First-principles data

At the r²SCAN level, an O atom (bonded to 3 Ga at 1.88 to 2.00 Å) in amorphous In-Ga-Zn oxide (In:Ga:Zn = 1:4:1) (defect-free, quenched sample 3) (remark: such values missed their lab check; a learned potential made the glass) shows a ¹⁷O NMR quadrupolar coupling parameter C_Q of 4.34 MHz and an asymmetry η_Q of the quadrupole coupling tensor of 0.65.